Simulation summary

Formula	Space group	Method	Density of states within about 0.4 eV of the Fermi level [states/eV per atom]
SSe3V4	Pm, monoclinic	vdW-DF-C09	0.849